Computed values

## ScInS2 (space group R-3m), (11-20) face, 3.7 Å slab
PET-OMAD-S (machine-learned potential) results
surface energy: 0.5 J/m2

## EuPd3 (space group Pm-3m), (111) face, 9.5 Å slab
HSEsol results
remark: doubtful: it includes the strain energy of another functional's geometry
surface energy: 1.1 J/m2

## KClF2 (space group R-3m), (11-20) face, 8.6 Å slab
HSEsol results
remark: doubtful: it includes the strain energy of another functional's geometry
surface energy: 0.1 J/m2

## MgV2Ir3 (space group P4/mmm), (101) face, 8.2 Å slab
BLYP results
remark: doubtful: it includes the strain energy of another functional's geometry
surface energy: 2.0 J/m2

## ordered YGa0.2Al0.8 (space group P4/mmm), (110) face, 10.1 Å slab
r2SCAN+SOC results
remark: doubtful: it includes the strain energy of another functional's geometry
surface energy: 1.1 J/m2

## GdNbO4 (gadolinium orthoniobate) (space group C2/c), (010) face, 16.5 Å slab
DFT (r2SCAN) results
surface energy: 1.2 J/m2

## BaSiSe3 (space group C2/m), (001) surface, 21.3 Å film
r2SCAN+SOC results
remark: doubtful: it includes the strain energy of another functional's geometry
surface energy: 0.2 J/m2

## In5N4P (space group R3m), (11-20) face, 3.6 Å slab
r2SCAN+D4+SOC results
surface energy: 1.0 J/m2

## Ba2MgO3 (space group C2/c), (001) surface, 18.7 Å film
hybrid DFT (HSE06) results
surface energy: 0.7 J/m2

## BaSr2CaSb2O (space group I4mm), (100) face, 12.3 Å slab
MACE-MPA-0 (machine-learned potential) results
surface energy: 0.5 J/m2

## Zr2InN (space group R-3m), (11-20) surface, 9.8 Å film
hybrid DFT (HSE06) results
remark: doubtful: it includes the strain energy of another functional's geometry
surface energy: 1.7 J/m2

## MoPt8 (space group I4/mmm), (110) face, 11.8 Å slab
DFT (r2SCAN) results
surface energy: 1.8 J/m2

## Hf2Si (dihafnium silicide) (space group P-62m), (10-10) face, 12.5 Å slab
r2SCAN+SOC results
surface energy: 2.3 J/m2

## LaCoPoO6 (space group P312), (11-20) face, 10.4 Å slab
DFT (r2SCAN) results
surface energy: 1.0 J/m2

## ordered Hg0.5Zn0.5S (space group R3m), (11-20) face, 5.9 Å slab
DFT (LDA) results
remark: doubtful: it includes the strain energy of another functional's geometry
surface energy: 0.6 J/m2

## ZrCu2In (space group Fm-3m), (110) face, 9.0 Å slab
vdW-DF-cx results
remark: doubtful: it includes the strain energy of another functional's geometry
surface energy: 1.9 J/m2

## AcScTeO6 (space group P312), (11-20) face, 10.7 Å slab
DFT (r2SCAN) results
surface energy: 1.3 J/m2

## ordered AlP0.6Sb0.4 (space group Imm2), (100) face, 4.1 Å slab
DFT (r2SCAN) results
surface energy: 0.6 J/m2

## Sc2SbTe (space group P4/mmm), (110) face, 5.8 Å slab
DFT (PBEsol) results
surface energy: 0.5 J/m2

## In5N2As2Sb (space group Cm), (010) face, 4.0 Å slab
PET-MAD-S 1.6 (machine-learned potential) results
surface energy: 0.4 J/m2

## Ni5Al (space group Pmmn), (010) face, 11.1 Å slab
SevenNet-0 (machine-learned potential) results
surface energy: 2.2 J/m2

## HfCoGe (space group Pnma), (001) face, 10.7 Å slab
HISS results
remark: doubtful: it includes the strain energy of another functional's geometry
surface energy: 2.9 J/m2

## ordered Ge0.5Si2.5C (space group P3m1), (11-20) face, 5.0 Å slab
DFT (PBEsol) results
surface energy: 1.0 J/m2

## TaSi2C3 (space group Cmc21), (110) face, 4.9 Å slab
DFT (PBEsol) results
surface energy: 2.4 J/m2

## PdGaO2 (space group R-3m), (11-20) surface, 7.3 Å film
hybrid DFT (HSE06) results
remark: doubtful: it includes the strain energy of another functional's geometry
surface energy: 1.2 J/m2

## TaNb2 (space group I4/mmm), (001) face, 9.8 Å slab
MS-PBEl results
remark: doubtful: it includes the strain energy of another functional's geometry
surface energy: 2.4 J/m2

## La3InGe (space group Fmmm), (110) surface, 5.8 Å film
HISS results
remark: doubtful: it includes the strain energy of another functional's geometry
surface energy: 1.1 J/m2

## CdHg4SSe4 (space group I-4m2), (100) face, 6.4 Å slab
vdW-DF2 results
remark: doubtful: it includes the strain energy of another functional's geometry
surface energy: 0.3 J/m2

## Pb4SSeTe2 (space group Cm), (010) face, 11.0 Å slab
DFT (r2SCAN) results
remark: doubtful: it includes the strain energy of another functional's geometry
surface energy: 0.4 J/m2

## Co3Ni (space group R-3m), (11-20) face, 6.1 Å slab
vdW-DF-C09 results
remark: doubtful: it includes the strain energy of another functional's geometry
surface energy: 3.3 J/m2

## Ni2SeTe2 (space group P-1), (100) face, 10.9 Å slab
HSEsol results
remark: doubtful: it includes the strain energy of another functional's geometry
surface energy: 0.3 J/m2

## Ca3PdAl3Ge2 (space group P-62m), (10-10) face, 6.0 Å slab
WC results
remark: doubtful: it includes the strain energy of another functional's geometry
surface energy: 1.3 J/m2